harmonic transition-state theory on RPBE//rev-vdW-DF2 gives the decomposition step of surface-bound cyclic C(CH3)CH2CH2CH2CH to cyclic C(CH3)CH2CH2CHCH plus adsorbed H on Hf/N-terminated HfN(100) (remark: the reactant is unbound in this method, so this means little) a log10 of the forward rate coefficient in s⁻¹ at 200 °C of 4.2, a log10 of the forward rate coefficient in s⁻¹ at 300 °C of 5.7 and a log10 of the forward rate coefficient in s⁻¹ at 400 °C of 6.9. HISS predicts that Ti incorporated on the Al sublattice in zinc-blende AlAs (net spin 1 μB at charge 0 and 2 μB at charge -1) (remark: such values missed their lab check) has a full width at half maximum of the emission band at 0 K for electron capture at charge 0 of 0.16 eV and an emission FWHM at 0 K for hole capture in charge state -1 of 0.17 eV. r²SCAN with a full core hole predicts that an O atom (neighbours Zn at 1.87 Å (which has 4 O), Ga at 1.93 Å (5 O), In at 2.09 Å (5 O)) in amorphous InGaZnO4 generated with a cooling rate of 3 K/ps (defect-free, quenched sample 5, 1 eV broadening, energy scale calibrated to ZnO's measured peak) (remark: not checked against measurements; a learned potential made the glass) has a maximum cross-section σ_max of the 1st of 4 O K-edge absorption peaks of 0.94 Mb, a σ_peak (O K-edge, 2nd of 4 peaks) of 0.77 Mb, a photoabsorption cross-section σ at the 3rd of 4 O K-edge peaks of 0.47 Mb and a σ_peak (O K-edge, peak 4 of 4) of 0.45 Mb. B3LYP-D4/C-PCM gives the second intermediate in the aqueous cleavage of the Si-Si bond of SiH-Si at a corner of a ten-atom cage cut from silicon and capped with H, as on a (111) face (a cluster model of silicon) by HF2⁻ with NH4⁺ (3 further explicit waters, etchant at 1 mol/L, its parts already together, associative path; at this point: with the bond broken and a new group on the center) an interatomic distance r(Si-Si) for the bond to the departing group of 3.507 angstrom, a silicon–fluorine distance in the new bond of 1.689 angstrom and a ∠(new ligand–central atom–leaving group) of 165 degrees. r²SCAN predicts that the polar Pca2₁ phase of Hf0.5Zr0.5O2 with 3.12 cat.% Sr and 3.12 cat.% W (stress-free, one quasi-random Hf15Zr15SrWO64 cell) (remark: not checked against measurements) has a polycrystalline bulk modulus in the Hill approximation of 186 GPa and a VRH shear modulus of 102 GPa. HSE06 on r²SCAN geometries predicts that an O atom (bonded to 2 Ga; to 2 Ga and 1 Zn without the defect; 1.55 Å from the defect) at interstitial H (charge +1; as a hydroxyl; nearest metals Ga at 2.3 Å, Ga at 2.5 Å, Zn at 2.6 Å, Ga at 2.6 Å and Zn at 3.1 Å) in amorphous oxide of Ga and Zn in the atomic ratio 5:1 (remark: such values missed their lab check; a learned potential made the glass) has a ¹⁷O C_Q of -5.78 MHz. GGA-PBEsol gives the amorphous phase of Ru60W15C25 (melt-quenched) (remark: some light atoms bonded to each other; a learned potential made the glass) a typical spacing between each tungsten atom and the closest other tungsten atom of 2.82 angstrom, a typical nearest-neighbour distance from W to C of 2.11 angstrom, a typical nearest-neighbour distance from W to Ru of 2.57 angstrom, a typical spacing between each carbon atom and the closest other carbon atom of 2.93 angstrom, a typical nearest-neighbour distance from C to Ru of 2.00 angstrom and a typical spacing between each ruthenium atom and the closest other ruthenium atom of 2.60 angstrom. r²SCAN predicts that S_Si–H complex near the interface of HfO2/SiO2 on Si0.75Ge0.25(001) strained to Si (2.5 Å into the Si0.75Ge0.25 from interface 1, the upper (001) face of Si0.75Ge0.25 against SiO2) (remark: one site in one model; this method missed its lab check) has a r(Si-H) at charge +1 of 1.473 angstrom, a harmonic Si-H stretch wavenumber, charge state +1 of 2276 cm⁻¹, an anharmonic Si–H stretch-mode frequency at charge state +1 of 2202 cm⁻¹, a harmonic Si-D stretch wavenumber at charge state +1 of 1638 cm⁻¹ and an anharmonic Si-D stretch wavenumber at charge state +1 of 1600 cm⁻¹.